{"formula": "In2AlNP2", "sg": "P3m1", "case": "(11-20) surface, 7.7 Å film", "xc": "LDA", "calculated electronic band gap [eV]": 0.9}